First-principles data

Task: estimate the GGA-PBEsol result for rhombohedral SnFeBiSrO₆ (R3) (remark: not the ground state).
Answer: E_form -1.75 eV/atom

Task: estimate the HSE06 hybrid DFT result for trigonal Cd₆Cs₃Rb₃AsP₅ (P31m).
Answer: E_form -0.39 eV/atom

Task: estimate the optB88-vdW result for orthorhombic WGe₂ (tungsten digermanide) (Fddd).
Answer: electronic DOS in a window of about ±0.2 eV centered on the Fermi energy 0.483 states/eV per atom

Task: estimate the HSEsol result for PuIn2 (Cmmm) (+2.25% biaxial strain in the (100) plane) (remark: not the ground state; doubtful: the result may have an error that comes from the set-up or the analysis).
Answer: maximum site-projected spin moment 5.032 μB

Q: What does r2SCAN meta-GGA give for tetragonal PbY₂ (P4/nmm) (with the lattice vectors of Y₂Sb)?
A: The elastic stiffness constant C33 is 159.1 GPa, the elastic stiffness constant C44 is 38.57 GPa, the Poisson's ratio ν_H in the Hill approximation is 0.249, the longitudinal wave speed c_L in a polycrystal is 4.091 km/s, the shear sound speed (polycrystalline) is 2.365 km/s and the Debye temperature from elastic constants is 256.5 K.

Task: estimate the HSE06 hybrid DFT result for rhombohedral LiNaGeTeO₆ (R3) (with the lattice vectors of NaLiTiTeO₆).
Answer: mean distance to the closest neighbouring atom 1.957 Å and average distance from the Ge site to its 6 nearest neighbors 1.926 Å

Q: What does r2SCAN meta-GGA give for cubic FeCrV₂ (Fm3̄m) (remark: doubtful: a missing or small moment may come from starting with too little spin, or none)?
A: The compression modulus is 250 GPa.

Task: estimate the vdW-DF result for tetragonal MnNiSrGe₂ (I4̄m2).
Answer: total magnetic moment per atom 0.56 μB per atom

Task: estimate the r²SCAN+D3(BJ) result for triclinic C₂H₆N₁₀S₂ (P1̄).
Answer: calculated smallest direct gap 2.553 eV

Q: What does r2SCAN meta-GGA give for tetragonal Cu₄Pd (P4₂/m) (-2.4% (001) biaxial strain)?
A: The strain perpendicular to the (001) plane is 3.622 %.

Task: estimate the r2SCAN meta-GGA result for hexagonal NpI₃ (neptunium(III) iodide) (P6₃/m) (remark: not the ground state; doubtful).
Answer: compression modulus 20 GPa

Q: What does GGA-PBEsol give for hexagonal NiCo₃ (P6̄m2)?
A: The total magnetic moment per atom is 1.37 μB per atom.

Q: What does PBEsol+DMFT give for Mn3FeB3C (Pm) (+1.6% biaxial strain in the (001) plane)?
A: The largest long-lived d-shell local moment in the paramagnetic state is 1.204 μB, the maximum instantaneous local moment of a d shell is 2.218 μB and the quasiparticle mass enhancement is 2.518.

Task: estimate the M06-SX result for CsVCl3 (P63/mmc) (+1% biaxial strain in the (0001) plane) (remark: doubtful: the run may have ended in a false, metastable or unconverged electronic or spin state).
Answer: calculated band gap 0.00 eV

Task: estimate the HSE03 result for tetragonal SnCo₂Ni₅ (I4/mmm).
Answer: total magnetic moment per atom 0.89 μB per atom

Task: estimate the GGA-PBEsol result for trigonal LuCaNaF₆ (P3).
Answer: Voigt–Reuss–Hill shear modulus 47.87 GPa, VRH Young's modulus 121.7 GPa, elastic stiffness constant C11 147.7 GPa, elastic stiffness constant C12 54.96 GPa and elastic stiffness constant C13 59.50 GPa

Task: estimate the GAM result for V3S2Te4 (P3m1) (on the lattice of Nb3S2Te4).
Answer: electronic DOS in a window of about ±0.2 eV centered on the Fermi energy 0.342 states/eV per atom, electron spin polarization in an energy window around E_F 14.59 % and maximum site-projected spin moment 1.641 μB

Q: What does r²SCAN+D3(BJ) give for monoclinic C₁₀H₁₀Br₆IN₂P (C2/m)?
A: The mass density is 2.755 g cm⁻³, the mean distance to the closest neighbouring atom is 1.438 Å, the lattice parameter along the a axis is 13.79 Å, the b lattice parameter is 7.049 Å, the c lattice constant is 9.931 Å and the cell angle beta (conventional cell) is 96.67 deg.

Q: What does HSE06 hybrid DFT give for monoclinic Sn₂Ni₃Cu₂ (Cm)?
A: The volume is 15.2 Å³ per atom.

Task: estimate the rVV10 result for monoclinic Sn₄Ga₃AlS₄ (Pm).
Answer: volume 25.7 Å³ per atom

Q: What does HISS give for tetragonal NiPt₂Nb (I4/mmm)?
A: The electronic DOS in a window of about ±0.2 eV centered on the Fermi energy is 0.309 states/eV per atom, the mean carrier speed at the Fermi energy is 6.872 10⁵ m/s, the Voigt–Reuss–Hill shear modulus is 127.1 GPa, the VRH Young's modulus is 331.9 GPa, the elastic stiffness constant C11 is 389.6 GPa and the elastic stiffness constant C12 is 240.3 GPa.

Q: What does r2SCAN meta-GGA give for monoclinic Zn₂P₂O₇ (dizinc pyrophosphate) (P2₁/c) (remark: doubtful)?
A: The hole conductivity effective mass (directional harmonic mean) is 1.418 m_0.

Task: estimate the DFT-LDA result for trigonal CrCsSO₆ (P312) (spin spiral, turn angle 120°).
Answer: total magnetic moment per atom 0.00 μB per atom

Q: What does r2SCAN meta-GGA give for orthorhombic Ni₂MnSc₂ (Immm) (remark: not the ground state)?
A: The lattice parameter along the a axis is 4.111 Å, the b lattice parameter is 5.209 Å, the c lattice constant is 7.555 Å, the mass density is 5.383 g cm⁻³ and the mean distance to the closest neighbouring atom is 2.503 Å.

Q: What does MACE-MPA-0 (machine-learned potential) give for rhombohedral Al₄CuNi₂ (R3̄m)?
A: The elastic stiffness constant C44 is 60.90 GPa, the Poisson's ratio ν_H in the Hill approximation is 0.286, the longitudinal wave speed c_L in a polycrystal is 6.623 km/s, the shear sound speed (polycrystalline) is 3.627 km/s and the Debye temperature from elastic constants is 506.2 K.

Task: estimate the rVV10 result for orthorhombic C₂N₂O (Pbca).
Answer: hole conductivity effective mass (directional harmonic mean) 2.394 m_0

Q: What does GGA-PBEsol give for triclinic RbKSe₂O₈F₂ (P1)?
A: The calculated smallest direct gap is 3.036 eV.

Task: estimate the EAM (force field) result for tetragonal CuAu₃ (I4/mmm).
Answer: Voigt–Reuss–Hill shear modulus 35.47 GPa, VRH Young's modulus 99.00 GPa, elastic stiffness constant C11 182.9 GPa, elastic stiffness constant C12 147.9 GPa, elastic stiffness constant C13 144.6 GPa and elastic stiffness constant C33 183.7 GPa

Task: estimate the GGA-PBEsol result for IrNi12Ga3 (P4/mmm).
Answer: total magnetic moment per atom 0.20 μB per atom

Task: estimate the r²SCAN+D3(BJ) result for HSbTe2 (C2/m).
Answer: average Te-site bond length (first coordination sphere) 2.224 Å

Task: estimate the mBEEF result for rhombohedral InAsF₆ (R3̄).
Answer: calculated band gap 4.03 eV

Q: What does MS0 give for hexagonal Co₃V (P6₃/mmc) (-3% (0001) biaxial strain)?
A: The electronic DOS in a window of about ±0.4 eV centered on the Fermi energy is 0.590 states/eV per atom.